DFT results

When GdCuSnTe₃ [#63] is calculated with r2SCAN+rVV10, the quadrupole coupling size (Cu) is 2.81 MHz, the highest NQR line (Cu) is 1.42 MHz, the field gradient Vzz (Sn) is -4.80 ×10²¹ V/m² and the field gradient's asymmetry (Sn) is 0.55. When Sr2NiRhO6 [I4/m] is calculated with r2SCAN+U, the mean Bader basin volume (Sr) is 15.5 Å³, the mean Bader basin volume (Ni) is 8.1 Å³, the mean Bader basin volume (Rh) is 9.4 Å³ and the mean Bader basin volume (O) is 11.9 Å³. We ran HSE06 on Na₂AgMnBr₆ [#1] and found that its computed band gap is 0.00 eV. We ran HSE06 on LiScCr₂O₈ [#119] and found that its computed band gap is 3.13 eV.